- amorphous InGaZnO4 of low density (5.53 g/cm³), O atom (bonded to 2 In, 1 Ga and 1 Zn; 3.25 Å from the defect) at an O vacancy holding two H (charge 0; as two H on metals; the missing O was bonded to 1 In, 1 Ga and 1 Zn; nearest metals Zn at 2.6 Å, In at 2.6 Å, Ga at 2.7 Å, Zn at 2.9 Å and Zn at 3.2 Å): r²SCAN (remark: such values missed their lab check; a learned potential made the glass) oxygen-17 quadrupolar coupling C_Q -2.74 MHz, asymmetry parameter of the nuclear quadrupole interaction 0.21